When CaPtIn (space group Pnma, no. 62) (r2SCAN structure, axes b < a < c) is calculated with PBEsol + Boltzmann transport with a constant relaxation time (remark: the same calculation in r2SCAN missed its lab check on Hall coefficients for a constant mean free path; so anisotropic that a polycrystal's value can lie far from the mean), the ordinary Hall effect (OHE) coefficient in a weak a-axis magnetic field at 295 K (negative for electrons) is 5.20 ×10⁻¹⁰ m³/C, the low-field Hall coefficient R0 for H ∥ b at T = 295 K is 0.328 ×10⁻¹⁰ m³/C, the ordinary weak-field Hall coefficient at 295 K with the field along the c axis (negative for electron-like carriers) is 2.07 ×10⁻¹⁰ m³/C and the low-field ordinary Hall constant at 295 K, averaged over field directions (positive if hole-like) is 2.53 ×10⁻¹⁰ m³/C.

We ran r²SCAN + Boltzmann transport with a constant relaxation time on TaRu (space group P4/mmm, no. 123) (r2SCAN structure) (remark: this method missed its lab check on Hall coefficients for a constant mean free path; the lattice has imaginary phonons at 295 K in one or more functionals; the mean Hall coefficient's sign depends on the scattering that is assumed) and found that its ordinary Hall effect (OHE) coefficient in a weak a-axis magnetic field at 295 K (negative for electrons) is 0.109 ×10⁻¹⁰ m³/C, its ordinary weak-field Hall coefficient at 295 K with the field along the c axis (negative for electron-like carriers) is 0.159 ×10⁻¹⁰ m³/C and its low-field ordinary Hall constant at 295 K, averaged over field directions (positive if hole-like) is 0.126 ×10⁻¹⁰ m³/C.

We ran r²SCAN with spin–orbit coupling + Boltzmann transport with a constant relaxation time on CaPdCd2 (space group Pnma) (r2SCAN structure, axes c < a < b) (remark: the same calculation in r2SCAN missed its lab check on Hall coefficients for a constant mean free path; the mean Hall coefficient's sign depends on the scattering that is assumed) and found that its ordinary Hall effect (OHE) coefficient in a weak a-axis magnetic field at 295 K (negative for electrons) is -3.11 ×10⁻¹⁰ m³/C, its low-field Hall coefficient R0 for H ∥ b at T = 295 K is -1.31 ×10⁻¹⁰ m³/C, its ordinary weak-field Hall coefficient at 295 K with the field along the c axis (negative for electron-like carriers) is 2.30 ×10⁻¹⁰ m³/C and its low-field ordinary Hall constant at 295 K, averaged over field directions (positive if hole-like) is -0.707 ×10⁻¹⁰ m³/C.

When Lu2Pt (space group Pnma) (r2SCAN structure, axes b < a < c) is calculated with r²SCAN with spin–orbit coupling + Boltzmann transport with a constant mean free path (remark: the same calculation in r2SCAN missed its lab check; a component's sign depends on the scattering that is assumed; so anisotropic that a polycrystal's value can lie far from the mean), the ordinary Hall effect (OHE) coefficient in a weak a-axis magnetic field at 295 K (negative for electrons) is 0.053 ×10⁻¹⁰ m³/C, the low-field Hall coefficient R0 for H ∥ b at T = 295 K is -6.89 ×10⁻¹⁰ m³/C, the ordinary weak-field Hall coefficient at 295 K with the field along the c axis (negative for electron-like carriers) is 0.251 ×10⁻¹⁰ m³/C and the low-field ordinary Hall constant at 295 K, averaged over field directions (positive if hole-like) is -2.19 ×10⁻¹⁰ m³/C.